Calculated properties

FeZn3Ni3Ge (space group P4mm, tetragonal), fixed FeCo3Ni3Ge cell; DFT-PBEsol; mean distance to the nearest neighbour: 2.414 Å; mean distance from the Zn site to its 12 nearest neighbours: 2.504 Å